Compound & System & Functional & Remark & ⟨ICOHP⟩ of Br–Al bonds, added Br bound to 2 Al [eV] & Mean ICOBI per Br–Al bond, added Br with 2 Al neighbours \\
\hline
surface obtained from clean α-Al2O3(1-102) by exchanging 4.1 O/nm² for 2 Br apiece & A = 1.22 nm² per surface cell & r2SCAN+rVV10 & a rebuilt layer, which a real surface needn't reach; from a provisional projection & -4.09 & 0.52 \\